DFT results

## Al₆MnTa₆ (No. 166)
EV93 results
remark: not the ground state
density of states N(E) averaged over approximately E_F ± 0.4 eV: 0.614 states/eV per atom
spin polarisation in the vicinity of the Fermi level: -15.06 %
largest atomic spin magnetic moment: 2.536 Bohr magnetons

## Au₂LaGe₂ (No. 129)
HSE06 results
density of states N(E) averaged over approximately E_F ± 0.4 eV: 0.282 states/eV per atom

## Al₂In₂N₃P (No. 6)
r²SCAN results
density of states N(E) averaged over approximately E_F ± 0.4 eV: 0.041 states/eV per atom

## CeAg2In (Fm-3m)
r²SCAN results
density of states N(E) averaged over approximately E_F ± 0.4 eV: 0.683 states/eV per atom
spin polarisation in the vicinity of the Fermi level: 41.77 %
largest atomic spin magnetic moment: 0.933 Bohr magnetons
experiment: ordered moment 0.97 μB (L2_1 (Heusler), for Ce, neutron diffraction)

## Ta₃Si₂ (No. 127), point defect Ni_Si, substituted fraction x = 1/12
r²SCAN results
density of states N(E) averaged over approximately E_F ± 0.4 eV: 0.404 states/eV per atom

## AlCr₆P (No. 200), point defect v_P⁰, 32 atoms/cell
LAK results
density of states N(E) averaged over approximately E_F ± 0.4 eV: 0.654 states/eV per atom

## α-tin, point defect Ni_Sn, substituted fraction x = 1/32
r²SCAN results
density of states N(E) averaged over approximately E_F ± 0.4 eV: 0.265 states/eV per atom

## Mg2Ni3In (P63/mmc), neutral Ni vacancy, 36-atom cell
HISS results
density of states N(E) averaged over approximately E_F ± 0.4 eV: 0.375 states/eV per atom

## CuAgYLa (No. 99), point defect Zn_Cu, substituted fraction x = 1/8
HSE06 results
density of states N(E) averaged over approximately E_F ± 0.4 eV: 0.684 states/eV per atom

## D022 niobium trialuminide, point defect Mn_Nb, substituted fraction x = 1/9
HSE06 results
density of states N(E) averaged over approximately E_F ± 0.4 eV: 0.129 states/eV per atom
spin polarisation in the vicinity of the Fermi level: -9.60 %
total magnetic moment per cell: 2.41 Bohr magnetons
largest atomic spin magnetic moment: 3.605 Bohr magnetons

## AlSr₃O (No. 221), point defect v_Al⁰, 40 atoms/cell
r²SCAN results
density of states N(E) averaged over approximately E_F ± 0.4 eV: 0.539 states/eV per atom

## ZrSc₄Mg (No. 123)
HSE06 results
density of states N(E) averaged over approximately E_F ± 0.4 eV: 1.063 states/eV per atom

## L12 titanium trialuminide (No. 221)
SCAN results
density of states N(E) averaged over approximately E_F ± 0.4 eV: 0.530 states/eV per atom

## Ir₄WTa₃ (No. 47), point defect Pd_Ir (next to 4 Ir, 6 Ta and 2 W), substituted fraction x = 1/16
BEEF-vdW results
density of states N(E) averaged over approximately E_F ± 0.4 eV: 0.639 states/eV per atom

## Ti₃ZrLa₄Si₄ (No. 121)
r²SCAN results
density of states N(E) averaged over approximately E_F ± 0.4 eV: 1.116 states/eV per atom
E_mix (ref. LaZrSi and LaTiSi, both P4/nmm): 8.477 meV per atom

## Mn₂BaPAs (No. 107)
PBEsol results
remark: doubtful: the cells may be in different spin or electronic states, so their differences needn't come from the stated change
density of states N(E) averaged over approximately E_F ± 0.4 eV: 0.702 states/eV per atom

## Al₂ZnY₈ (No. 12)
PBEsol+SOC results
density of states N(E) averaged over approximately E_F ± 0.4 eV: 1.105 states/eV per atom

## bcc Fe (Im-3m), Pd substituting for Fe, 12.5% Pd
PBEsol results
density of states N(E) averaged over approximately E_F ± 0.4 eV: 0.904 states/eV per atom
spin polarisation in the vicinity of the Fermi level: -13.32 %
total magnetic moment per cell: 18.15 Bohr magnetons
largest atomic spin magnetic moment: 2.650 Bohr magnetons

## MgLa2Zn4In3 (C222), Hg substituting for In (4-fold site), 1 in 9
SG4 results
density of states N(E) averaged over approximately E_F ± 0.4 eV: 0.437 states/eV per atom

## Ti₅Te₈ (No. 12)
mBEEF results
density of states N(E) averaged over approximately E_F ± 0.4 eV: 0.741 states/eV per atom

## InVTiC (No. 186)
r²SCAN results
remark: doubtful: a missing or small moment may come from starting with too little spin, or none
density of states N(E) averaged over approximately E_F ± 0.4 eV: 0.555 states/eV per atom

## NbTiY₂Si₂ (No. 115), point defect v_Ti⁰, 24 atoms/cell
r²SCAN results
density of states N(E) averaged over approximately E_F ± 0.4 eV: 0.716 states/eV per atom
largest atomic spin magnetic moment: 0.962 Bohr magnetons

## W₃GeSi₅ (No. 42), point defect As_Si (next to 1 Ge, 4 Si and 5 W), substituted fraction x = 1/15
r²SCAN results
density of states N(E) averaged over approximately E_F ± 0.4 eV: 0.151 states/eV per atom

## Rh₃W (No. 194), point defect Ag_W, substituted fraction x = 1/6
HSE06 results
density of states N(E) averaged over approximately E_F ± 0.4 eV: 0.591 states/eV per atom